Relaxed structures from a DFT study of Cl on C's site at the C core of the Frank partial of vacancy type in SiC (P63mc)

They can include metastable forms and reference structures, such as a clean host or a free molecule. Learned potentials proposed many of the starting structures, and made any amorphous part.

The defect in the dipole's cell (C359ClSi360, net moment 1 μB), relaxed in r2SCAN:
720
Lattice="15.9459 -19.0004 0.0069 16.0182 19.0004 0.1043 0 0 12.3107" pbc="T T T"
C 15.936 -9.07 0.032
C 14.197 -6.487 0.047
Si 21.262 -10.864 0.052
C 21.252 -8.984 0.056
Si 19.472 -8.422 0.051
Si 24.802 -8.025 0.067
C 19.481 -6.539 0.07
Si 15.982 -5.926 0.065
Si 21.236 -5.854 0.074
C 16.03 -4.057 0.098
C 21.252 -3.993 0.09
C 10.711 -3.717 0.059
Si 17.795 -3.433 0.102
Si 12.551 -3.34 0.095
C 17.869 -1.562 0.135
Si 16.132 -0.934 0.148
Si 21.354 -0.904 0.132
C 8.99 2.874 0.127
C 19.489 3.419 0.139
Si 10.776 3.765 0.143
Si 21.253 3.976 0.129
Si 16.037 4.056 0.142
C 10.701 5.619 0.118
Si 7.126 5.779 0.064
C 21.277 5.842 0.1
C 16.012 5.929 0.117
Si 12.476 6.388 0.115
Si 17.776 6.566 0.108
C 7.126 7.671 0.071
C 12.474 8.262 0.096
C 17.769 8.458 0.087
Si 10.671 8.705 0.085
Si 15.996 9.076 0.088
C 10.667 10.578 0.068
C 12.689 -1.512 0.177
Si 10.98 -0.879 0.227
C 16.116 0.931 0.175
C 21.256 0.919 0.241
Si 14.386 1.549 0.194
Si 19.532 1.548 0.186
C 14.294 3.411 0.154
C 11.024 0.916 0.283
Si 9.207 1.004 0.399
Si 6.312 -0.346 1.085
C 4.447 -0.45 1.324
C 8.003 -3.352 1.395
C 2.606 -2.939 1.443
Si 4.427 -2.387 1.411
Si 0.787 0.322 1.431
C 25.277 0.463 1.427
C 16.784 -16.751 1.476
C 18.619 -14.193 1.531
C 13.234 -14.036 1.508
Si 15.027 -13.486 1.521
C 15.043 -11.567 1.547
C 9.732 -11.103 1.521
Si 13.285 -10.823 1.54
C 7.946 -8.399 1.5
Si 11.515 -8.153 1.538
C 6.166 -5.695 1.472
Si 7.975 -5.255 1.457
Si 27.187 0.528 1.52
Cl 6.389 2.225 1.516
Si 2.648 2.885 1.483
Si 20.392 -13.488 1.562
C 20.399 -11.571 1.58
Si 18.601 -10.981 1.568
C 18.597 -9.086 1.584
C 13.267 -8.93 1.555
C 23.927 -8.733 1.606
Si 16.827 -8.449 1.578
Si 22.118 -8.29 1.6
C 16.844 -6.562 1.601
C 22.118 -6.428 1.611
C 11.522 -6.27 1.553
Si 18.609 -5.928 1.611
Si 13.34 -5.834 1.588
Si 23.866 -5.698 1.605
C 18.645 -4.059 1.636
C 13.398 -3.984 1.631
C 23.843 -3.883 1.604
Si 15.183 -3.416 1.641
Si 20.397 -3.396 1.636
Si 9.819 -3.028 1.6
Si 25.493 -2.96 1.599
C 29.111 -2.932 1.578
Si 24.223 -1.083 1.562
C 30.899 -0.306 1.551
C 27.37 2.521 1.577
Si 29.184 3.025 1.586
Si 23.88 3.788 1.586
C 8.071 5.322 1.634
C 23.934 5.641 1.597
C 18.641 5.928 1.65
Si 25.754 5.996 1.609
Si 20.419 6.497 1.637
C 9.812 8.018 1.633
Si 7.988 8.398 1.614
C 15.126 8.424 1.632
C 20.418 8.381 1.619
Si 23.994 8.71 1.61
Si 13.337 8.951 1.631
Si 18.657 9.066 1.622
C 13.321 10.847 1.611
C 18.64 10.965 1.606
Si 11.515 11.313 1.607
Si 22.203 11.395 1.6
Si 16.856 11.623 1.605
C 11.497 13.224 1.595
C 16.833 13.541 1.586
Si 13.218 14.094 1.588
Si 18.626 14.144 1.576
Si 14.97 16.754 1.562
C 15.274 -1.552 1.685
C 20.487 -1.541 1.667
Si 13.55 -0.917 1.714
Si 18.731 -0.933 1.677
C 13.558 0.927 1.743
C 18.683 0.929 1.719
Si 16.954 1.561 1.711
C 11.687 3.323 1.703
C 16.893 3.438 1.684
C 22.093 3.354 1.671
Si 8.357 3.542 1.679
Si 13.424 3.994 1.691
Si 18.645 4.05 1.675
C 13.377 5.846 1.661
Si 9.829 6.161 1.653
Si 15.135 6.538 1.653
C 9.948 -1.189 1.795
Si 11.822 1.502 1.797
Si 22.178 1.498 1.81
C 8.748 -0.092 2.029
C 7.295 -0.613 2.588
Si 7.188 -2.563 2.902
Si 3.556 0.286 2.912
Si 24.468 1.267 2.926
C 14.042 -16.691 3.015
Si 15.866 -16.096 3.024
Si 8.849 -7.864 3.04
C 8.836 -5.965 3.017
Si 5.311 -4.975 3.005
C 5.343 -3.032 2.963
C 1.719 -0.332 2.955
C 3.559 2.233 3.011
C 15.913 -14.169 3.054
Si 17.702 -13.542 3.076
Si 12.38 -13.299 3.052
C 17.718 -11.625 3.1
C 12.386 -11.384 3.074
Si 15.939 -10.963 3.092
Si 21.258 -10.862 3.135
Si 10.637 -10.576 3.063
C 15.935 -9.069 3.11
C 21.251 -8.981 3.134
C 10.602 -8.683 3.071
Si 14.177 -8.364 3.101
Si 19.47 -8.42 3.129
Si 24.802 -8.024 3.147
C 14.196 -6.487 3.125
C 19.48 -6.537 3.148
C 24.801 -6.159 3.143
Si 15.981 -5.925 3.143
Si 10.663 -5.581 3.091
Si 26.522 -5.252 3.141
C 10.71 -3.714 3.138
Si 22.991 -3.305 3.142
C 26.492 -3.328 3.135
Si 28.159 -2.325 3.114
C 23.153 -1.415 3.125
C 28.072 -0.27 3.073
Si 29.959 0.354 3.091
C 24.703 3.095 3.108
Si 26.542 3.32 3.123
C 5.378 4.97 3.102
C 26.604 5.247 3.145
Si 23.076 6.318 3.144
C 23.077 8.195 3.148
C 21.304 10.834 3.142
C 15.974 10.978 3.149
Si 14.177 11.556 3.147
Si 19.538 11.571 3.141
C 14.147 13.495 3.13
C 19.526 13.491 3.119
Si 15.926 14.183 3.122
C 15.901 16.112 3.102
Si 17.721 16.737 3.088
Si 21.236 -5.854 3.152
C 16.03 -4.056 3.175
C 21.252 -3.993 3.168
Si 17.795 -3.432 3.18
Si 12.55 -3.34 3.174
C 17.869 -1.562 3.213
Si 16.132 -0.934 3.226
Si 21.354 -0.904 3.21
C 9.022 2.882 3.228
C 14.294 3.411 3.234
C 19.489 3.419 3.217
Si 10.785 3.771 3.246
Si 21.253 3.977 3.207
Si 16.037 4.056 3.221
C 10.706 5.623 3.2
Si 7.122 5.801 3.17
C 21.277 5.843 3.178
C 16.012 5.93 3.196
Si 12.477 6.39 3.2
Si 17.776 6.566 3.187
C 7.128 7.686 3.154
C 12.475 8.264 3.176
C 17.769 8.458 3.166
Si 10.672 8.706 3.173
Si 21.322 8.942 3.154
Si 15.996 9.076 3.168
C 10.667 10.579 3.15
C 12.689 -1.513 3.254
Si 10.98 -0.878 3.306
C 16.115 0.931 3.252
C 21.256 0.919 3.319
Si 14.385 1.549 3.272
Si 19.532 1.547 3.264
C 11.029 0.915 3.359
Si 9.21 1.011 3.468
Si 5.139 3.144 3.487
Si 6.341 0.226 4.274
C 4.49 -0.36 4.414
Si 7.974 -5.246 4.539
C 8.003 -3.342 4.482
C 2.628 -2.909 4.521
Si 4.455 -2.321 4.489
Si 0.784 0.322 4.51
C 25.277 0.463 4.505
C 16.773 -16.751 4.559
C 18.602 -14.179 4.612
C 13.234 -14.036 4.586
Si 15.028 -13.485 4.598
C 15.043 -11.566 4.625
C 9.732 -11.103 4.599
Si 13.285 -10.822 4.617
C 13.267 -8.929 4.633
C 7.946 -8.397 4.579
Si 11.514 -8.152 4.616
C 11.521 -6.269 4.631
C 6.167 -5.69 4.551
Si 24.223 -1.083 4.64
C 30.897 -0.307 4.628
Si 27.187 0.529 4.597
C 6.369 2.286 4.577
Si 2.647 2.894 4.58
Si 14.97 16.755 4.64
Si 20.383 -13.474 4.664
C 20.394 -11.553 4.673
Si 18.6 -10.975 4.65
C 18.595 -9.082 4.662
C 23.927 -8.731 4.685
Si 16.826 -8.447 4.656
Si 22.119 -8.29 4.679
C 16.843 -6.561 4.679
C 22.118 -6.427 4.688
Si 18.609 -5.928 4.689
Si 13.34 -5.833 4.665
Si 23.866 -5.698 4.683
C 18.645 -4.059 4.713
C 13.398 -3.983 4.709
C 23.843 -3.883 4.681
Si 15.183 -3.416 4.719
Si 20.397 -3.396 4.713
Si 9.819 -3.023 4.681
Si 25.492 -2.959 4.677
C 29.111 -2.932 4.656
C 20.487 -1.541 4.745
C 27.369 2.521 4.654
Si 29.184 3.025 4.663
Si 8.039 3.331 4.728
C 22.094 3.354 4.748
Si 23.88 3.788 4.663
C 8.029 5.237 4.705
C 23.934 5.641 4.674
C 13.378 5.844 4.741
C 18.641 5.928 4.728
Si 25.754 5.996 4.687
Si 9.786 6.117 4.732
Si 15.134 6.538 4.733
Si 20.419 6.497 4.715
C 9.8 7.995 4.709
Si 7.987 8.399 4.695
C 15.126 8.423 4.711
C 20.418 8.382 4.697
Si 23.994 8.711 4.688
Si 13.336 8.95 4.712
Si 18.658 9.069 4.701
C 13.321 10.846 4.69
C 18.642 10.968 4.684
Si 11.514 11.313 4.687
Si 22.203 11.399 4.678
Si 16.86 11.629 4.683
C 11.497 13.224 4.674
C 16.842 13.552 4.663
Si 13.217 14.095 4.666
Si 18.639 14.164 4.653
C 15.274 -1.552 4.763
Si 13.549 -0.917 4.791
Si 18.731 -0.933 4.755
C 13.559 0.926 4.821
C 18.682 0.929 4.796
Si 16.953 1.561 4.789
C 11.69 3.322 4.791
C 16.893 3.438 4.762
Si 13.424 3.993 4.773
Si 18.645 4.05 4.753
C 9.95 -1.187 4.874
Si 11.823 1.502 4.875
Si 22.178 1.498 4.888
C 8.764 -0.078 5.108
C 7.279 -0.562 5.655
C 5.346 -3.011 6.037
Si 7.179 -2.522 5.966
C 1.717 -0.329 6.033
Si 3.554 0.302 5.997
Si 24.468 1.267 6.004
C 14.038 -16.691 6.095
Si 15.861 -16.096 6.102
C 15.908 -14.169 6.134
Si 12.38 -13.299 6.129
Si 10.637 -10.575 6.141
C 10.602 -8.682 6.148
Si 8.849 -7.862 6.117
C 8.836 -5.962 6.093
Si 5.314 -4.961 6.081
C 3.568 2.227 6.1
Si 5.369 2.937 6.109
Si 17.698 -13.542 6.152
C 17.714 -11.625 6.182
C 12.385 -11.384 6.152
Si 15.938 -10.962 6.171
Si 21.262 -10.861 6.212
C 15.935 -9.068 6.188
C 21.254 -8.98 6.215
Si 14.177 -8.364 6.179
Si 19.472 -8.421 6.207
Si 24.802 -8.025 6.225
C 14.197 -6.487 6.202
C 19.481 -6.538 6.226
C 24.802 -6.159 6.222
Si 15.982 -5.925 6.22
Si 21.236 -5.854 6.23
Si 10.664 -5.579 6.169
Si 26.521 -5.252 6.219
C 21.252 -3.993 6.246
C 10.711 -3.713 6.216
Si 22.991 -3.305 6.22
C 26.492 -3.328 6.213
Si 28.158 -2.325 6.191
C 23.152 -1.415 6.203
C 28.071 -0.27 6.15
Si 29.957 0.354 6.168
C 24.703 3.095 6.186
Si 26.541 3.319 6.201
C 5.384 4.908 6.18
C 26.604 5.247 6.223
Si 7.115 5.77 6.238
Si 23.076 6.318 6.221
C 7.128 7.672 6.228
C 23.077 8.195 6.225
C 17.769 8.459 6.243
Si 10.665 8.694 6.247
Si 21.323 8.944 6.232
Si 15.996 9.077 6.245
C 10.665 10.572 6.226
C 21.304 10.836 6.219
C 15.976 10.98 6.226
Si 14.177 11.557 6.224
Si 19.54 11.577 6.218
C 14.149 13.496 6.207
C 19.53 13.499 6.196
Si 15.929 14.186 6.2
C 15.904 16.115 6.18
Si 17.725 16.746 6.162
C 16.03 -4.056 6.253
Si 17.795 -3.432 6.258
Si 12.55 -3.339 6.252
C 17.87 -1.562 6.291
C 12.689 -1.512 6.333
Si 16.132 -0.934 6.303
Si 21.354 -0.904 6.288
C 16.116 0.93 6.33
Si 19.532 1.547 6.341
C 8.987 2.868 6.278
C 14.295 3.41 6.314
C 19.49 3.419 6.294
Si 10.736 3.751 6.312
Si 21.253 3.976 6.284
Si 16.037 4.055 6.3
C 10.691 5.609 6.274
C 21.277 5.842 6.255
C 16.012 5.929 6.274
Si 12.464 6.381 6.274
Si 17.776 6.566 6.264
C 12.47 8.258 6.252
Si 10.98 -0.875 6.383
C 11.035 0.917 6.439
C 21.256 0.919 6.396
Si 14.385 1.549 6.35
Si 9.218 1.02 6.54
Si 6.342 0.226 7.353
C 8 -3.327 7.549
C 4.489 -0.365 7.494
C 16.775 -16.751 7.633
C 6.167 -5.685 7.627
Si 7.973 -5.239 7.611
C 2.628 -2.907 7.599
Si 4.456 -2.316 7.566
Si 0.783 0.323 7.584
C 25.276 0.463 7.583
C 6.342 2.3 7.632
Si 2.647 2.877 7.632
C 18.615 -14.194 7.684
C 13.232 -14.036 7.664
Si 15.025 -13.486 7.676
Si 20.399 -13.493 7.715
C 15.041 -11.567 7.703
C 20.397 -11.57 7.742
C 9.732 -11.103 7.676
Si 18.602 -10.981 7.725
Si 13.284 -10.822 7.695
C 18.597 -9.086 7.74
C 13.267 -8.93 7.711
C 7.945 -8.398 7.654
Si 16.828 -8.449 7.734
Si 11.515 -8.152 7.693
C 11.523 -6.269 7.708
Si 13.341 -5.833 7.743
C 29.111 -2.932 7.733
Si 24.223 -1.083 7.718
C 30.896 -0.306 7.706
Si 27.186 0.528 7.675
C 27.368 2.521 7.733
Si 29.181 3.025 7.741
Si 23.88 3.788 7.741
C 16.843 13.552 7.741
Si 13.218 14.094 7.743
Si 18.639 14.166 7.731
Si 14.97 16.755 7.717
C 23.927 -8.737 7.763
Si 22.12 -8.29 7.756
C 16.844 -6.562 7.757
C 22.119 -6.428 7.767
Si 18.61 -5.929 7.767
Si 23.867 -5.698 7.761
C 18.645 -4.059 7.791
C 13.399 -3.983 7.786
C 23.843 -3.883 7.759
Si 15.184 -3.416 7.797
Si 20.397 -3.396 7.791
Si 9.818 -3.019 7.756
Si 25.492 -2.959 7.754
C 15.275 -1.552 7.841
C 20.487 -1.541 7.823
Si 18.731 -0.933 7.832
Si 8.032 3.315 7.79
C 16.895 3.438 7.839
C 22.094 3.354 7.826
Si 13.412 3.991 7.847
Si 18.645 4.05 7.831
C 8.033 5.225 7.78
C 23.934 5.641 7.752
C 13.373 5.842 7.816
C 18.642 5.927 7.805
Si 25.754 5.996 7.764
Si 9.781 6.107 7.804
Si 15.13 6.537 7.809
Si 20.419 6.497 7.792
C 9.8 7.988 7.787
Si 7.986 8.39 7.767
C 15.124 8.423 7.787
C 20.418 8.382 7.773
Si 23.994 8.71 7.765
Si 13.333 8.947 7.787
Si 18.658 9.069 7.777
C 13.321 10.845 7.766
C 18.642 10.97 7.76
Si 11.513 11.31 7.762
Si 22.204 11.401 7.755
Si 16.86 11.63 7.76
C 11.497 13.222 7.75
Si 13.55 -0.917 7.869
C 13.56 0.926 7.9
C 18.682 0.928 7.874
Si 16.953 1.561 7.867
C 11.676 3.321 7.859
C 9.947 -1.184 7.95
Si 11.824 1.504 7.953
Si 22.178 1.498 7.966
C 8.757 -0.074 8.186
C 7.276 -0.568 8.736
Si 7.179 -2.532 9.042
C 5.347 -3.018 9.113
C 1.717 -0.327 9.112
Si 3.556 0.298 9.063
Si 24.468 1.267 9.082
C 14.039 -16.692 9.171
Si 15.86 -16.096 9.173
C 15.911 -14.17 9.21
Si 17.703 -13.547 9.221
Si 12.38 -13.299 9.207
C 12.385 -11.384 9.229
Si 15.938 -10.964 9.247
Si 10.637 -10.576 9.218
C 10.603 -8.684 9.225
Si 8.85 -7.866 9.191
C 8.839 -5.969 9.163
Si 10.665 -5.581 9.244
Si 5.314 -4.966 9.158
C 28.071 -0.27 9.228
Si 29.956 0.353 9.245
C 3.581 2.237 9.16
Si 5.391 2.922 9.157
C 5.381 4.885 9.243
Si 17.723 16.744 9.239
C 17.716 -11.63 9.256
Si 21.265 -10.868 9.283
C 15.936 -9.07 9.266
C 21.254 -8.986 9.29
Si 14.178 -8.365 9.256
Si 19.473 -8.423 9.284
Si 24.802 -8.027 9.301
C 14.197 -6.487 9.28
C 19.481 -6.54 9.303
C 24.802 -6.161 9.299
Si 15.982 -5.926 9.298
Si 21.236 -5.854 9.307
Si 26.521 -5.253 9.295
C 16.03 -4.057 9.331
C 21.252 -3.993 9.324
C 10.712 -3.714 9.29
Si 17.795 -3.433 9.335
Si 12.551 -3.34 9.328
Si 22.991 -3.305 9.298
C 26.492 -3.328 9.29
Si 28.158 -2.325 9.269
C 23.152 -1.415 9.281
C 24.703 3.095 9.264
Si 26.541 3.319 9.279
C 26.603 5.246 9.301
Si 7.118 5.762 9.3
C 21.277 5.842 9.332
C 16.012 5.929 9.35
Si 23.077 6.317 9.299
Si 12.464 6.381 9.35
Si 17.775 6.566 9.34
C 7.128 7.665 9.304
C 23.077 8.195 9.303
C 12.47 8.257 9.33
C 17.769 8.459 9.319
Si 10.665 8.693 9.321
Si 21.322 8.942 9.308
Si 15.995 9.077 9.321
C 10.666 10.571 9.303
C 21.304 10.834 9.295
C 15.975 10.979 9.302
Si 14.177 11.556 9.3
Si 19.54 11.575 9.295
C 14.148 13.495 9.283
C 19.529 13.497 9.274
Si 15.928 14.186 9.276
C 15.903 16.115 9.257
C 17.869 -1.562 9.368
C 12.689 -1.513 9.409
Si 16.132 -0.934 9.381
Si 21.354 -0.904 9.366
C 16.116 0.93 9.408
Si 14.385 1.549 9.428
Si 19.532 1.547 9.419
C 8.981 2.863 9.362
C 14.294 3.41 9.387
C 19.49 3.419 9.372
Si 10.734 3.75 9.383
Si 21.253 3.976 9.362
Si 16.036 4.055 9.375
C 10.69 5.608 9.351
Si 10.98 -0.877 9.459
C 11.034 0.915 9.518
C 21.256 0.919 9.474
Si 9.217 1.016 9.617
Si 6.344 0.186 10.416
C 8.01 -3.366 10.613
Si 4.449 -2.337 10.638
C 4.489 -0.373 10.568
C 16.774 -16.755 10.708
C 13.235 -14.037 10.742
C 7.947 -8.399 10.732
C 6.168 -5.698 10.701
Si 7.978 -5.262 10.682
C 2.623 -2.912 10.675
Si 0.78 0.317 10.661
C 25.277 0.463 10.66
C 6.347 2.29 10.706
Si 2.633 2.883 10.688
C 18.613 -14.195 10.76
Si 15.028 -13.486 10.753
Si 20.39 -13.49 10.77
C 15.042 -11.567 10.78
C 20.401 -11.575 10.815
C 9.732 -11.104 10.754
Si 18.601 -10.984 10.801
Si 13.284 -10.823 10.772
C 18.599 -9.089 10.817
C 13.267 -8.93 10.788
C 23.926 -8.737 10.839
Si 16.828 -8.451 10.811
Si 22.12 -8.292 10.832
Si 11.515 -8.153 10.77
C 16.844 -6.563 10.834
C 22.119 -6.429 10.844
C 11.522 -6.27 10.785
Si 18.61 -5.929 10.844
Si 13.341 -5.834 10.82
Si 23.866 -5.698 10.838
C 23.843 -3.883 10.837
Si 9.822 -3.03 10.832
Si 25.492 -2.96 10.832
C 29.11 -2.932 10.81
Si 24.223 -1.083 10.795
C 30.896 -0.308 10.783
Si 27.187 0.528 10.753
C 27.369 2.521 10.81
Si 29.183 3.025 10.819
Si 23.879 3.788 10.819
C 23.934 5.641 10.83
Si 25.754 5.996 10.842
Si 7.986 8.391 10.841
Si 23.995 8.71 10.843
C 13.321 10.846 10.842
C 18.641 10.966 10.836
Si 11.514 11.312 10.837
Si 22.204 11.394 10.831
Si 16.859 11.627 10.837
C 11.497 13.223 10.827
C 16.84 13.55 10.818
Si 13.217 14.094 10.82
Si 18.637 14.159 10.808
Si 14.969 16.753 10.794
C 18.645 -4.06 10.869
C 13.398 -3.984 10.864
Si 15.183 -3.417 10.874
Si 20.397 -3.396 10.869
C 15.274 -1.553 10.919
C 20.487 -1.541 10.9
Si 13.549 -0.917 10.946
Si 18.731 -0.933 10.91
Si 16.954 1.561 10.944
Si 8.039 3.332 10.865
C 11.685 3.321 10.928
C 16.893 3.438 10.916
C 22.094 3.354 10.904
Si 13.421 3.993 10.92
Si 18.645 4.05 10.908
C 8.032 5.232 10.858
C 13.376 5.843 10.891
C 18.641 5.927 10.882
Si 9.789 6.115 10.879
Si 15.133 6.537 10.885
Si 20.419 6.497 10.869
C 9.8 7.993 10.866
C 15.125 8.423 10.864
C 20.418 8.381 10.851
Si 13.335 8.949 10.862
Si 18.658 9.067 10.854
C 9.951 -1.192 11.028
C 13.559 0.926 10.978
C 18.683 0.929 10.952
Si 11.823 1.502 11.03
Si 22.178 1.498 11.043
C 8.756 -0.1 11.269
C 7.29 -0.677 11.745
Si 5.245 3.008 12.018
Si 7.177 -2.608 12.101
Si 3.551 0.273 12.139
C 14.042 -16.692 12.249
C 8.838 -5.969 12.246
Si 5.307 -4.99 12.23
C 5.33 -3.052 12.181
C 1.715 -0.332 12.187
Si 24.468 1.267 12.159
C 3.568 2.228 12.235
Si 15.865 -16.096 12.257
C 15.914 -14.17 12.288
Si 17.704 -13.548 12.304
Si 12.38 -13.299 12.285
C 17.717 -11.631 12.333
C 12.386 -11.384 12.307
Si 15.939 -10.965 12.325
Si 10.637 -10.576 12.296
C 10.603 -8.684 12.303
Si 14.178 -8.365 12.334
Si 8.85 -7.867 12.271
Si 10.664 -5.583 12.323
Si 28.159 -2.325 12.347
C 28.072 -0.27 12.306
Si 29.958 0.354 12.324
C 24.703 3.095 12.341
C 5.381 4.882 12.324
C 15.9 16.112 12.334
Si 17.719 16.734 12.317
C 24.801 -6.16 12.376
Si 26.522 -5.252 12.373
Si 22.991 -3.305 12.375
C 26.492 -3.328 12.368
C 23.152 -1.415 12.358
Si 26.541 3.32 12.356
C 26.604 5.246 12.378
Si 23.076 6.317 12.377
C 23.077 8.195 12.381
Si 21.322 8.941 12.387
C 21.304 10.832 12.374
C 15.974 10.977 12.379
Si 14.177 11.556 12.378
Si 19.536 11.567 12.372
C 14.146 13.494 12.361
C 19.522 13.485 12.351
Si 15.926 14.182 12.355
